Calculated properties

orthorhombic Ge$_{2}$N$_{2}$O [Cmc2$_{1}$, orthorhombic]
functional: PBE+D3(BJ)
shear modulus (Hill average): 57.17 GPa
Young's modulus (Hill average): 135.1 GPa